formula, system, theory, remark, result
the reaction HCOOH* → CHOH* + O* on Ru(0001) precovered with 5.9 O per nm², 1.02 nm² cell, harmonic transition-state theory on r2SCAN+rVV10//rev-vdW-DF2, "the same calculation in rev-vdW-DF2 missed its lab check on clean surfaces' barriers; the barrier may be too high, as the path starts above the reactants' lowest state; any barrier to entering the layer is left out", "base-10 logarithm of the reaction probability per incident gas molecule at 300 °C, if not blocked by the layer -5.1"
decomposition of CH₃OH* into CH₂OH* and H* over Rh(111) with MeCp preadsorbed at 1.9 × 10¹⁴ cm⁻², A = 1.57 nm², harmonic transition-state theory on optB88-vdW//rev-vdW-DF2, the same calculation in rev-vdW-DF2 missed its lab check on clean surfaces' barriers; any barrier to entering the layer is left out, "base-10 logarithm of the reaction probability per incident gas molecule at 300 °C, if not blocked by the layer -3.7"
the reaction Mo(PhEt)2* → Mo(PhEt)* + PhEt* on Mo(110) precovered with 0.6 PhEt per nm², "1.75 nm² cell, PhEt: ethylbenzene", harmonic transition-state theory on rev-vdW-DF2, "this method missed its lab check on clean surfaces' barriers; the path may rise further; any barrier to entering the layer is left out; only an estimate, as no saddle converged; may be too fast, as any rise to the separated fragments isn't counted", "base-10 logarithm of the reaction probability per incident gas molecule at 300 °C, if not blocked by the layer 0.0"
reaction Ru(dmbd)(CO)3* → Ru(CO)3* + dmbd* on Al-terminated RuAl(100) precovered with 1.9 CH3CH(CH2)CH3 per nm², "1.61 nm² cell, dmbd: 2,3-dimethylbutadiene", harmonic transition-state theory on RPBE//rev-vdW-DF2, "any barrier to entering the layer is left out; DFT didn't follow the whole path; may be too fast, as any rise to the separated fragments isn't counted", "base-10 logarithm of the reaction probability per incident gas molecule at 300 °C, if not blocked by the layer -12.8"
reaction SiH2I2* → SiH2I* + I* on Ni-terminated δ-Ni2Si(100) (axes b < a < c) precovered with 5.7 I per nm², A = 1.05 nm², harmonic transition-state theory on RPBE//rev-vdW-DF2, "a lower path, on which other bonds change too, may exist", "base-10 logarithm of the reaction probability per incident gas molecule at 300 °C, if not blocked by the layer -22.0"
HF* → F* + H* on Si-terminated TaSi₂(101̄2) with 19.6 F/nm² preadsorbed, A = 1.53 nm², harmonic transition-state theory on optB88-vdW//rev-vdW-DF2, "the same calculation in rev-vdW-DF2 missed its lab check on clean surfaces' barriers; the layer has a lower arrangement that the search missed; the surface itself rearranges; counts from the reactant's rearranged layer; the top may be too high, as its layer is in a higher form than the reactant's; may include a further rebuilding of the surface; a lower path, on which other bonds change too, may exist", "base-10 logarithm of the reaction probability per incident gas molecule at 300 °C, if not blocked by the layer -15.6"
Si₂Cl₆* → 2 SiCl₃* at the Si-terminated NiSi₂(111) surface covered beforehand by 5.2 CH₂CHCH₂ per square nanometre, A = 1.15 nm², harmonic transition-state theory on r2SCAN+rVV10//rev-vdW-DF2, "the same calculation in rev-vdW-DF2 missed its lab check on clean surfaces' barriers; the layer has a lower arrangement that the search missed; the barrier may be too high, as the path starts above the reactants' lowest state; the surface itself rearranges; the layer rearranges into a higher form than its reference, and a lower one may exist; the search may have missed a lower arrangement of the layer; the barrier may be too low, as DFT didn't follow the whole path; may be too fast, as any rise to the separated fragments isn't counted", "base-10 logarithm of the reaction probability per incident gas molecule at 300 °C, if not blocked by the layer -58.1"
reaction AlH3(N(CH3)3)* → AlH3* + N(CH3)3* on Al-terminated Al3Ta(110) precovered with 7.2 Br per nm², A = 1.4 nm², harmonic transition-state theory on optB88-vdW//rev-vdW-DF2, "the same calculation in rev-vdW-DF2 missed its lab check on clean surfaces' barriers; the layer has a lower arrangement that the search missed; the surface itself rearranges; may include a further rebuilding of the surface; the saddle is mainly another motion than the bond's breaking; may be too fast, as any rise to the separated fragments isn't counted", "base-10 logarithm of the reaction probability per incident gas molecule at 300 °C, if not blocked by the layer -0.9"
reaction AlH2(iPr-amd)* → AlH2* + iPr-amd* on Cu(111), "iPr-amd: N,N'-diisopropylacetamidinate", harmonic transition-state theory on r2SCAN+rVV10//rev-vdW-DF2, "the same calculation in rev-vdW-DF2 missed its lab check on barriers; only an estimate, as no saddle converged", common logarithm of the reaction probability per molecule striking the surface from the gas at 300 °C -2.9
the reaction Si2H6* → SiH3SiH2* + H* on Ni/Si-terminated NiSi(111) precovered with 1.9 dmap per nm², "1.54 nm² cell, dmap: 1-dimethylamino-2-propoxide", harmonic transition-state theory on r2SCAN+rVV10//rev-vdW-DF2, the same calculation in rev-vdW-DF2 missed its lab check on clean surfaces' barriers; the layer has a lower arrangement that the search missed; the surface itself rearranges, "base-10 logarithm of the reaction probability per incident gas molecule at 300 °C, if not blocked by the layer -0.1"
the reaction Ir(MeCp)(cod)* → Ir(cyclo[CCH2CH2CHCHCH2CH2CH])(MeCp)* + H* on Ir(111) precovered with 7.4 O per nm², "1.61 nm² cell, cod: 1,5-cyclooctadiene", harmonic transition-state theory on r2SCAN+rVV10//rev-vdW-DF2, "the same calculation in rev-vdW-DF2 missed its lab check on clean surfaces' barriers; any barrier to entering the layer is left out; may be too fast, as any rise to the separated fragments isn't counted", "base-10 logarithm of the reaction probability per incident gas molecule at 300 °C, if not blocked by the layer -0.6"
the reaction Ti(CH3)Cl3* → TiCl3* + CH3* on Si-terminated C54-TiSi2(111) precovered with 17.6 H per nm², 1.36 nm² cell, harmonic transition-state theory on r2SCAN+rVV10//rev-vdW-DF2, "the same calculation in rev-vdW-DF2 missed its lab check on clean surfaces' barriers; the layer has a lower arrangement that the search missed; the barrier may be far too high, as the path may not begin at the reactant's lowest pose; the surface itself rearranges; the layer rearranges into a higher form than its reference, and a lower one may exist; the search may have missed a lower arrangement of the layer; may include a further rebuilding of the surface; only an estimate, as no saddle converged; may be too fast, as any rise to the separated fragments isn't counted", "base-10 logarithm of the reaction probability per incident gas molecule at 300 °C, if not blocked by the layer -7.0"
the reaction Cu(P(CH3)3)(Cp)* → Cu(Cp)* + P(CH3)3* on Al-terminated θ-CuAl2(001) precovered with 21.9 Cu per nm², 1.83 nm² cell, harmonic transition-state theory on optB88-vdW//rev-vdW-DF2, "the same calculation in rev-vdW-DF2 missed its lab check on clean surfaces' barriers; the layer has a lower arrangement that the search missed; the layer is metastable; may be too fast, as any rise to the separated fragments isn't counted", common logarithm of the reaction probability per molecule striking the surface from the gas at 300 °C 0.0
"elementary step SiH₃N(CH₃)₂* → SiH₂N(CH₃)₂* + H* on CoSi(100) (Co/Si termination, CO precoverage 3.4 nm⁻²)", A = 1.17 nm², harmonic transition-state theory on r2SCAN+rVV10//rev-vdW-DF2, "the same calculation in rev-vdW-DF2 missed its lab check on clean surfaces' barriers; the slab's lower magnetic state isn't used; may be too fast, as any rise to the separated fragments isn't counted", "base-10 logarithm of the reaction probability per incident gas molecule at 300 °C, if not blocked by the layer 0.0"
"dissociation of adsorbed SiCl₄ into adsorbed SiCl₃ and Cl on I-covered, Si-terminated tetragonal MoSi₂(112) (5.6 I nm⁻²)", A = 1.24 nm², harmonic transition-state theory on r2SCAN+rVV10//rev-vdW-DF2, "the same calculation in rev-vdW-DF2 missed its lab check on clean surfaces' barriers; the barrier may be too high, as the path starts above the reactants' lowest state; the surface itself rearranges; the layer rearranges into a higher form than its reference, and a lower one may exist; the search may have missed a lower arrangement of the layer; may be too fast, as any rise to the separated fragments isn't counted", "base-10 logarithm of the reaction probability per incident gas molecule at 300 °C, if not blocked by the layer -22.5"
splitting of surface-bound NbF₅ into adsorbed NbF₄ and one fluorine adatom on the silicon-terminated (101̄2) face of NbSi₂ precovered with 7.8 chlorine atoms per square nanometer, A = 1.53 nm², harmonic transition-state theory on optB88-vdW//rev-vdW-DF2, "the same calculation in rev-vdW-DF2 missed its lab check on clean surfaces' barriers; the layer has a lower arrangement that the search missed; the surface itself rearranges; counts from the reactant's rearranged layer; any barrier to entering the layer is left out; may be too fast, as any rise to the separated fragments isn't counted", "base-10 logarithm of the reaction probability per incident gas molecule at 300 °C, if not blocked by the layer -4.8"
elementary step H₂* → 2 H* on the Al-terminated (110) surface of Al₃Ti bearing 8.6 preadsorbed I per nm², A = 1.4 nm², harmonic transition-state theory on optB88-vdW//rev-vdW-DF2, "the same calculation in rev-vdW-DF2 missed its lab check on clean surfaces' barriers; the layer has a lower arrangement that the search missed; the surface itself rearranges; counts from the reactant's rearranged layer; the top may be too high, as its layer is in a higher form than the reactant's; the search may have missed a lower arrangement of the layer; may include a further rebuilding of the surface; a lower path may have been missed; DFT didn't follow the whole path", "base-10 logarithm of the reaction probability per incident gas molecule at 300 °C, if not blocked by the layer -13.5"
the reaction SiCl2* → SiCl* + Cl* on Si-terminated Mo3Si(110) precovered with 14.8 N per nm², 1.35 nm² cell, harmonic transition-state theory on RPBE//rev-vdW-DF2, the layer has a lower arrangement that the search missed; the surface itself rearranges; may include a further rebuilding of the surface; any barrier to entering the layer is left out, "base-10 logarithm of the reaction probability per incident gas molecule at 300 °C, if not blocked by the layer 0.0"
splitting of surface-bound Co(CH₂CHCH₂)(CO)₃ into adsorbed Co(CH₂CHCH)(CO)₃ and one hydrogen adatom on the silicon-terminated (111) face of CoSi₂ precovered with 8.1 chlorine atoms per square nanometer, A = 1.49 nm², harmonic transition-state theory on rev-vdW-DF2, "this method missed its lab check on clean surfaces' barriers; the barrier may be too high, as the path starts above the reactants' lowest state; the layer rearranges into a higher form than its reference, and a lower one may exist; may be too fast, as any rise to the separated fragments isn't counted", "base-10 logarithm of the reaction probability per incident gas molecule at 300 °C, if not blocked by the layer -18.1"
"Rh(CH₂CHCH₂)(CO)₂* scission to Rh(CH₂CCH₂)(CO)₂* + H* on Si-terminated RhSi (011) (MnP structure type, axis convention b < a < c) precovered by 20.2 Rh nm⁻²", A = 1.58 nm², harmonic transition-state theory on rev-vdW-DF2, "this method missed its lab check on clean surfaces' barriers; the surface itself rearranges; may be too fast, as any rise to the separated fragments isn't counted", common logarithm of the reaction probability per molecule striking the surface from the gas at 300 °C 0.0
the reaction Si2Cl6* → 2 SiCl3* on Si-terminated IrSi(011) (axes b < a < c) precovered with 7.6 Cl per nm², 1.57 nm² cell, harmonic transition-state theory on RPBE//rev-vdW-DF2, "the layer rearranges into a higher form than its reference, and a lower one may exist; only an estimate, as no saddle converged; may be too fast, as any rise to the separated fragments isn't counted", "base-10 logarithm of the reaction probability per incident gas molecule at 300 °C, if not blocked by the layer -59.2"
"elementary step SiH₃N(CH₃)₂(ads) → SiH₂N(CH₃)₂(ads) + H(ads) on CsCl-structured RuSi(110) terminated by both Ru and Si, at CO precoverage of 6.2 nm⁻²", A = 0.97 nm², harmonic transition-state theory on optB88-vdW//rev-vdW-DF2, "the same calculation in rev-vdW-DF2 missed its lab check on clean surfaces' barriers; the surface itself rearranges; may be too fast, as any rise to the separated fragments isn't counted", "base-10 logarithm of the reaction probability per incident gas molecule at 300 °C, if not blocked by the layer -0.2"
"elementary step SiH₃Cl* → SiH₃* + Cl* on the Si-precovered (15.8 per nm²) Si-terminated PtSi(011) surface, axes b < a < c", A = 1.58 nm², harmonic transition-state theory on RPBE//rev-vdW-DF2, the search may have missed a lower arrangement of the layer, common logarithm of the reaction probability per molecule striking the surface from the gas at 300 °C -9.9